orthorhombic Pd3Sc2Te3 (Imm2, #44) by r²SCAN -> high-frequency dielectric constant 14.93
orthorhombic CsCuSe4 (P212121, #19) by r²SCAN -> high-frequency dielectric constant 7.36
triclinic PbGeBr2Cl2 (P1, #1) by r²SCAN -> high-frequency dielectric constant 4.46
BaPb2F6 (I4/mmm) by HSE -> high-frequency dielectric constant 2.72, wavenumber of the softest optical phonon 20 cm-1, frequency of the highest phonon mode 339 cm-1
tetragonal LiRaF3 (P4/nmm, #129) by HSE -> high-frequency dielectric constant 2.33, lowest zone-center optical phonon frequency 56 cm-1, maximum phonon frequency ω_max at Γ (with NAC) 609 cm-1
rhombohedral NaLiBi2Te4 (R-3m, #166) by r²SCAN -> high-frequency dielectric constant 12.83, lowest zone-center optical phonon frequency 25 cm-1, maximum phonon frequency ω_max at Γ (with NAC) 248 cm-1, mean wavenumber of the polar vibrational modes 54 cm-1
NaAlS2 (I4/mcm) by r²SCAN -> high-frequency dielectric constant 4.31
orthorhombic RbNaZn2P2 (Pmma, #51) by r²SCAN -> high-frequency dielectric constant 7.34, wavenumber of the softest optical phonon 25 cm-1, maximum phonon frequency ω_max at Γ (with NAC) 380 cm-1, frequency ω for in-phase motion of sodium and its periodic copies 100 cm-1
tetragonal scandium pyrogermanate (I-42d, #122) by r²SCAN -> high-frequency dielectric constant 4.39, lowest zone-center optical phonon frequency 18 cm-1, maximum phonon frequency ω_max at Γ (with NAC) 841 cm-1, mean wavenumber of the polar vibrational modes 89 cm-1
triclinic Al2VO4(PO4) (P1, #1) by GGA-PBEsol -> high-frequency dielectric constant 2.65, lowest zone-center optical phonon frequency 58 cm-1, maximum phonon frequency ω_max at Γ (with NAC) 1211 cm-1
monoclinic Mg2NbN3 (Cm, #8) by r²SCAN -> high-frequency dielectric constant 7.53, lowest zone-center optical phonon frequency 141 cm-1, maximum phonon frequency ω_max at Γ (with NAC) 810 cm-1, mean wavenumber of the polar vibrational modes 180 cm-1
KBH4 (R3m) by r²SCAN -> high-frequency dielectric constant 2.07, lowest zone-center optical phonon frequency 47 cm-1, maximum phonon frequency ω_max at Γ (with NAC) 2415 cm-1
orthorhombic TaCO4 (Cmmm, #65) by r²SCAN -> high-frequency dielectric constant 3.42
tetragonal cesium azide by r²SCAN -> high-frequency dielectric constant 2.54, lowest zone-center optical phonon frequency 46 cm-1, maximum phonon frequency ω_max at Γ (with NAC) 2142 cm-1, mean wavenumber of the polar vibrational modes 101 cm-1, ionic dielectric constant ε_ion 3.1
stibioclaudetite (SbAsO3) by HSE06+D3 -> high-frequency dielectric constant 4.11, lowest zone-center optical phonon frequency 29 cm-1, maximum phonon frequency ω_max at Γ (with NAC) 843 cm-1, in-plane birefringence 0.194
monoclinic RbAsS2 (C2/c, #15) by r²SCAN -> high-frequency dielectric constant 4.82
orthorhombic CsAsO3 (Cmc21, #36) by r²SCAN -> high-frequency dielectric constant 2.48, lowest zone-center optical phonon frequency -35 cm-1, maximum phonon frequency ω_max at Γ (with NAC) 980 cm-1
orthorhombic Ag2CdGeS4 (Pmn21, #31) by r²SCAN -> high-frequency dielectric constant 6.30, lowest zone-center optical phonon frequency 29 cm-1, maximum phonon frequency ω_max at Γ (with NAC) 402 cm-1
α-hafnium nitride iodide by r²SCAN -> high-frequency dielectric constant 5.56
KNaAg2Cl4 (Cmmm) by r²SCAN -> high-frequency dielectric constant 3.39, wavenumber of the softest optical phonon -67 cm-1, maximum phonon frequency ω_max at Γ (with NAC) 252 cm-1
hexagonal lithium potassium sulfate by r²SCAN -> high-frequency dielectric constant 2.19, wavenumber of the softest optical phonon 60 cm-1, maximum phonon frequency ω_max at Γ (with NAC) 1201 cm-1, polar coupling factor 1/ε(∞) − 1/ε(0) 0.264
trigonal Na2PdC2 (P-3m1, #164) by r²SCAN -> high-frequency dielectric constant 6.54, lowest zone-center optical phonon frequency 91 cm-1, maximum phonon frequency ω_max at Γ (with NAC) 1887 cm-1, polar coupling factor 1/ε(∞) − 1/ε(0) 0.0587
monoclinic Na2PtS2 (C2/m, #12) by r²SCAN -> high-frequency dielectric constant 5.52
triclinic HgAsS3 (P-1, #2) by r²SCAN -> high-frequency dielectric constant 8.02
monoclinic BeCdSi2As4 (Pc, #7) by r²SCAN -> high-frequency dielectric constant 10.42
β-LiAsSe2 by r²SCAN -> high-frequency dielectric constant 11.14
PbSbO2Cl (Cmcm) by r²SCAN -> high-frequency dielectric constant 5.19, wavenumber of the softest optical phonon 58 cm-1, maximum phonon frequency ω_max at Γ (with NAC) 602 cm-1
monoclinic KNaLuF5 (C2/m, #12) by r²SCAN -> high-frequency dielectric constant 2.05
orthorhombic NaCaSb (Pnma, #62) by r²SCAN -> high-frequency dielectric constant 8.37
hexagonal molybdenum ditelluride (P63/mmc, #194) by HSE06+D3 -> high-frequency dielectric constant 16.49, lowest zone-center optical phonon frequency 38 cm-1, maximum phonon frequency ω_max at Γ (with NAC) 314 cm-1; vs expt.: electronic permittivity 8.4 (2H, along c, 77 K, derived from reflectance at 1.6 um, liquid-nitrogen temperature)
orthorhombic BaCa2F6 (Immm, #71) by HSE -> high-frequency dielectric constant 2.16, wavenumber of the softest optical phonon 110 cm-1, frequency of the highest phonon mode 424 cm-1
rhombohedral K2Ti(OH)6 (R-3, #148) by r²SCAN -> high-frequency dielectric constant 3.00, wavenumber of the softest optical phonon 105 cm-1, maximum phonon frequency ω_max at Γ (with NAC) 3564 cm-1, greatest of the three principal refractive indices 1.78, largest principal value of Z*(Ti) 5.29 e